DFT results

Q: What does DFT-LDA give for Hf1 S8 Sn1 W2 in Pmm2, #25?
A: The electronic density of states near the Fermi level (within about 0.4 eV) is 0.426 states/eV per atom.

Task: estimate the MS2 result for ZrMoSe2Te2 in P3m1.
Answer: electronic density of states near the Fermi level (within about 0.4 eV) 0.408 states/eV per atom

Task: estimate the GGA-PBEsol result for C1 N1 Nb2 in Amm2, #38.
Answer: electronic density of states near the Fermi level (within about 0.4 eV) 0.501 states/eV per atom

Task: estimate the r²SCAN result for a neutral vacancy on the Pd sublattice in Ir1 Pd1 Pt2 Si4 in Pm, #6 (+2% biaxial strain in the (001) plane of the ordered structure, 32-atom supercell).
Answer: electronic density of states near the Fermi level (within about 0.4 eV) 0.235 states/eV per atom

Task: estimate the r²SCAN result for Nb substituting for Hf in HfTiN in Cmmm (1 in 8).
Answer: electronic density of states near the Fermi level (within about 0.4 eV) 0.427 states/eV per atom

Task: estimate the PBE+D3(BJ) result for a Ta-for-Nb substitution in Lu1 Nb1 Se4 in P6̄m2, #187 ((0001)-oriented, in-plane biaxial strain of -1%, 1 of 4 sites doped) (remark: doubtful).
Answer: electronic density of states near the Fermi level (within about 0.4 eV) 0.734 states/eV per atom

Task: estimate the GGA-PBE result for Pb substituting for Nb in TaNbN2 in Pmma (1 in 8).
Answer: electronic density of states near the Fermi level (within about 0.4 eV) 0.218 states/eV per atom

Q: What does DFT-LDA give for C1 N3 Ti4 in Pmmm, #47?
A: The electronic density of states near the Fermi level (within about 0.4 eV) is 0.368 states/eV per atom.

Q: What does optB86b-vdW give for a neutral vacancy on the Cd sublattice (site 1 of 2) in ordered Cd₀.₇₅Mg₀.₂₅Se in R3̄m, #166 (cell size N_atoms = 32)?
A: The electronic density of states near the Fermi level (within about 0.4 eV) is 0.482 states/eV per atom.

Task: estimate the GGA-PBE result for an O-for-N substitution in C1 Hf2 N1 in R3̄m, #166 (sublattice concentration 1/7).
Answer: electronic density of states near the Fermi level (within about 0.4 eV) 0.233 states/eV per atom

Q: What does r²SCAN+rVV10 give for a neutral O interstitial defect in Al6 Mo1 Ti1 in C2/m, #12 (cell size N_atoms = 24)?
A: The electronic density of states near the Fermi level (within about 0.4 eV) is 0.300 states/eV per atom.

Q: What does GGA-PBE give for a C-for-N substitution (site 2 of 3) in ordered Hf₀.₂Zr₀.₈N in C2/m, #12 (sublattice concentration 1/15)?
A: The electronic density of states near the Fermi level (within about 0.4 eV) is 0.302 states/eV per atom.